- Cs$_4$BiSbO$_5$ [No. 8]: r2SCAN (remark: doubtful: the cell and its end members may not have kept one structure) mixing enthalpy with respect to Cm Cs$_4$Sb$_2$O$_5$ and Cm Cs$_4$Bi$_2$O$_5$ -2.986 meV/atom